First-principles data

Task: estimate the DFT (r2SCAN) result for ScAl14N15 (Cmc21).
Answer: maximum longitudinal piezoelectric constant e<sub>33</sub> 1.75 C m⁻², highest longitudinal piezoelectric charge constant 6.7 pC/N, highest longitudinal piezoelectric g constant 64.4 mV m/N, largest shear component of the piezoelectric tensor d<sub>ij</sub> 7.9 pC/N, hydrostatic piezoelectric strain constant 1.5 pC/N and largest squared coupling factor of the longitudinal thickness mode 9.0 %

Q: What does r²SCAN+rVV10 give for KBeP<sub>3</sub>O<sub>9</sub> (P2<sub>1</sub>2<sub>1</sub>2<sub>1</sub>)?
A: The magnetization M is 0.00 Bohr magnetons per atom.

Task: estimate the HSE06 with independent particles result for Zn<sub>3</sub>Al<sub>5</sub>SiSb<sub>3</sub>Te<sub>4</sub> (Pm) (wavelength: 248).
Answer: HSE06 absorption coefficient at 248 nm 145.31 per μm and electronic dielectric constant ε<sub>∞</sub> (HSE06, IPA) 8.42

Task: estimate the r²SCAN+U result for a (110) slab of inverse trirutile Cr<sub>2</sub>WO<sub>6</sub> (P4<sub>2</sub>/mnm).
Answer: specific surface energy 1.28 J m-2

Task: estimate the r²SCAN+U result for Cu2MgO4 (I41/amd).
Answer: magnetization M 0.00 Bohr magnetons per atom

Q: What does DFT (r2SCAN) give for Na<sub>4</sub>Li<sub>8</sub>Sn<sub>3</sub>Sb (I4/mmm)?
A: The E<sub>form</sub> is -0.42 eV/atom.

Q: What does hybrid DFT (HSE06) give for theta-aluminium oxide (temperature: 300, grain: 20)?
A: The lattice contribution to the thermal conductivity at room temperature, maximum over all directions (Boltzmann transport, HSE06) is 47.82 W/m-K, the orientation-averaged phonon thermal conductivity at room temperature excluding phonon-isotope scattering (BTE with the HSE06 hybrid functional) is 36.67 W/m-K, the 4-phonon scattering normalised by total scattering for heat-transporting modes at room temperature (phonon Boltzmann equation, HSE06 hybrid DFT) is 3.3 %, the phonon mean free path at which the normalized cumulative κ<sub>L</sub> reaches 0.5 (BTE with HSE06, T = 300 K) is 50.0 nm, the lattice thermal conductivity κ<sub>a</sub> at room temperature (Boltzmann transport, HSE06 hybrid functional) is 27.36 W/m-K and the bb component of the lattice thermal conductivity tensor at room temperature (BTE with HSE06 force constants) is 47.82 W/m-K.
Experimentally, Al2O3 (corundum, R-3c) has a thermal conductivity of 0.3 W/(cm K) (in the basal plane, 298 K).

Q: What does DFT (r2SCAN) give for a (010) slab of ordered Bi<sub>2</sub>Zr<sub>0.75</sub>Ti<sub>1.25</sub>O<sub>7</sub> (P1)?
A: The specific surface energy is 0.76 J m-2.